Computed values

- cubic Sc2O3, N-F pair (N_O–F_O), q = -1, point group C1: RPBE at r2SCAN's lattice mean separation of the defect's nitrogen atom from 3 neighbouring scandium atoms 2.059 Å, mean separation of the defect's fluorine atom from 2 neighbouring scandium atoms 2.158 Å
- amorphous oxide with a metal composition of In:Ga:Zn = 3:1:1, In atom (bonded to 6 O; 3.39 Å from the defect) at an O vacancy (charge 0; the missing O was bonded to 1 In and 2 Ga; nearest metals In at 1.5 Å, Ga at 1.6 Å, Ga at 2.4 Å, Zn at 2.7 Å and In at 3.4 Å): LAK on r2SCAN geometries (remark: such values missed their lab check, which had only other elements; a learned potential made the glass) ¹¹⁵In nuclear quadrupole coupling constant (C_Q) 159 MHz
- 4H-SiC (space group No. 186), F-Si pair (F_i–Si_C), at the h site of C, total magnetic moment 1 μ_B for q = 0 and 0 μ_B for q = -1: HISS (remark: one charge is never the lowest (negative U); such values missed their lab check) full width at half maximum of the emission band at 0 K for electron capture at charge 0 0.48 eV, emission FWHM at 0 K for hole capture in charge state -1 0.41 eV
- single Zn atom on freestanding GaS monolayer with one S vacancy in the top S layer: rev-vdW-DF2 on r2SCAN+rVV10 geometries (remark: not checked against measurements; a lower state that displaces an atom of the sheet isn't counted) permeation barrier across the sheet, referenced to the lowest-energy site 0.88 eV
- (OH + H)/AlN(10-10) at full coverage (one OH atop each surface Al, one H atop each surface N), band of the Al-O stretch of OH bonded to Al (mixed with the bend of OH bonded to Al; 3 modes per cell) at the reacting site before the step O-H* + Hf(NMe2)4 → O-Hf(NMe2)3* + HNMe2, computational cell 0.9 nm² in area: DFT-PBEsol (remark: not checked against measurements) IR band intensity per simulation cell (electric field along the surface normal) 150 km/mol
- β-Si3N4(0001) with 6.0 NH2 and 6.0 NH per nm², band of the Si-N stretch of NH2 bonded to Si (mixed with the bend of NH bonded to two Si; motion of the slab's own bonds; 2 modes per cell) at the reacting site after the step N-HfCl3* + NH3 → N-HfCl2(NH2)* + HCl (earlier: HfCl4 binds at N-H and loses Cl as HCl), 1.5 nm² cell: rev-vdW-DF2 (remark: not checked against measurements; the product may have lower forms) IR band intensity per simulation cell (electric field along the surface normal) 35 km/mol
- HfSiO4 (space group I41/amd), Mo migration by the interstitial mechanism, path: the lowest for long-range travel along one line, charge +2: DFT-r2SCAN (remark: the supercell may bias an open shell's anisotropy; not checked against measurements) lowest eigenvalue of the saddle-point elastic dipole tensor relative to the orientation-averaged ground state (positive for lattice expansion) -3.7 eV, ΔP_2 (ΔP_1 ≤ ΔP_2 ≤ ΔP_3), principal values of the saddle-point elastic dipole minus the orientation-averaged ground-state dipole, positive = expansive 3.4 eV, largest eigenvalue of ΔP_ij = P_ij(saddle) − ⟨P_ij(ground state)⟩ averaged over orientations (positive for lattice expansion) 9.9 eV
- Ge(100)-(2×1) whose dimer atoms each bear one H, after 3.1 O per nm² have adsorbed, periodic surface cell, 1.28 nm² in area: HSE06//r2SCAN+rVV10 (remark: a rebuilt layer, which a real surface needn't reach; r2SCAN+rVV10 missed its lab check on level shifts) VBM of the upper half of the slab vs. vacuum -5.26 eV, lowest unoccupied state in the upper half of the slab, referenced to the vacuum level -3.42 eV
- amorphous In-Ga oxide (In:Ga = 1:5), Ga atom (neighbours O at 1.86, 1.90, 1.91 and 1.97 Å; nearest metal Ga at 2.79 Å; 1.82 Å from the defect) at an O vacancy with one H 3.0 Å away (charge 0; as H on metal; the missing O was bonded to 3 Ga; the metals nearest to the vacant site are Ga at 1.6 Å, Ga at 1.8 Å, Ga at 2.2 Å, Ga at 3.5 Å and Ga at 3.5 Å): DFT-r2SCAN (remark: a learned potential made the glass; this form is never the stable one in HSE06) s-projected atomic spin population (PAW sphere) 0.021 electrons, atomic p spin population (PAW sphere) 0.027 electrons, d-projected spin population within the atomic PAW sphere 0.015 electrons
- tetragonal GeO2, N-N pair (N_O–N_O), charge 0, spin 1, about C2h symmetry, nucleus: Ge with 5 O at 1.88 to 1.89 Å and 1 N at 1.94 Å, 1.94 Å from the atom with the most spin, mean of 2 alike: DFT-HSE06 (remark: the isotropic part lacks core polarization) germanium-73 hyperfine tensor eigenvalue closest to zero 7.22 MHz, intermediate-magnitude principal value of the ⁷³Ge hyperfine tensor 7.32 MHz, ⁷³Ge principal hyperfine coupling constant (largest in magnitude) 7.94 MHz
- the aqueous cleavage of the Si-Si bond of SiF3-Si(SiH3)2GeH3 (a cluster model of SiGe) by water, 3 further explicit waters, in pure water, associative path: r2SCAN-D4/SMD//B3LYP-D4 (remark: this method missed its lab check) Gibbs free energy of association of the separated reactants into the reactant complex at 25 °C 23.2 kJ/mol, free energy of TS1 (Si–O formation with H transfer) relative to the isolated reactants at 25 °C 50.1 kJ/mol, ΔG(separated reactants → intermediate adduct) at 25 °C 2.8 kJ/mol, ΔG‡ of TS2 for Si–Si scission with 2 H transfers at 25 °C, measured from the separated reactants 66.0 kJ/mol, product-complex free energy at 25 °C, referenced to the free reactants -77.8 kJ/mol
- perovskite SrHfO3 with 2 Bi for Sr and 1 Sr vacancy in 8 formula units, lowest arrangement found, stress-free, space group Pm, pseudocubic axes a ≤ b ≤ c: DFT-PBEsol (remark: the same calculation in r2SCAN+rVV10 missed its lab check; the cell is polar, so this may be a frozen ferroelectric's response) polar soft-mode frequency ω_SM along a 58 1/cm, ω_soft (E ∥ b) 190 1/cm, polar soft-mode frequency ω_SM along c 54 1/cm, ratio of the soft-mode dielectric strength to the ionic permittivity along a 0.14, relative weight of the soft mode in the phonon part of the permittivity (E ∥ b) 0.10, soft-mode share of the c-axis lattice permittivity 0.23